## GaAlAs2 (P-4m2) with a substitutional Si concentration of 6.8×10²⁰/cm³ (6.25% of Al lattice sites), non-SOC calculation, ordered alloy host at its undoped r2SCAN lattice constants, periodic neutral impurity array
r2SCAN meta-GGA results
remark: not checked against measurements
band velocity relative to the undoped band's (corrected for the array's band folding, at the Fermi surface): 0.97
spectral weight kept by the unfolded band (at the Fermi surface): 94 %
share of the band on Si (at the Fermi surface): 3.8 %
share of the band on the replaced atom before doping (at the Fermi surface): 0.9 %

## F-43m InP containing 6.1×10²⁰ cm⁻³ of Sb_P defects (3.12% of P sites), periodic impurity array (q = 0), undoped r2SCAN+rVV10 latt. params., w/o SOC
HSE06 on r2SCAN geometries results
remark: not checked against measurements
band velocity relative to the undoped band's (corrected for the array's band folding, conduction band, at the level that one electron per dopant would reach): 1.01
spectral weight kept by the unfolded band (conduction band, at the level that one electron per dopant would reach): 97 %
share of the band on Sb (conduction band, at the level that one electron per dopant would reach): 0.9 %
share of the band on the replaced atom before doping (conduction band, at the level that one electron per dopant would reach): 1.3 %

## MgZnO2, Pmc2₁ phase, with 12.5% of Mg replaced by Sb (2.6 × 10^21 cm^-3), ordered alloy, periodic neutral dopants, undoped r2SCAN lattice, site symmetry m, no SOC
TASK on r2SCAN geometries results
remark: not checked against measurements; the host is distorted throughout the cell; another form is close in energy, and other methods may prefer it
band velocity relative to the undoped band's (corrected for the array's band folding, conduction band, at the level that one electron per dopant would reach): 0.53
spectral weight kept by the unfolded band (conduction band, at the level that one electron per dopant would reach): 64 %
share of the band on Sb (conduction band, at the level that one electron per dopant would reach): 24 %
share of the band on the replaced atom before doping (conduction band, at the level that one electron per dopant would reach): 0.8 %

## F-43m GaSb containing 2.7×10²⁰ cm⁻³ of Si_Ga defects (1.56% of Ga sites), periodic impurity array (q = 0), undoped r2SCAN+rVV10 latt. params., w/o SOC
LAK on r2SCAN geometries results
remark: not checked against measurements
band velocity relative to the undoped band's (corrected for the array's band folding, at the Fermi surface): 0.98
spectral weight kept by the unfolded band (at the Fermi surface): 96 %
share of the band on Si (at the Fermi surface): 4.8 %
share of the band on the replaced atom before doping (at the Fermi surface): 0.8 %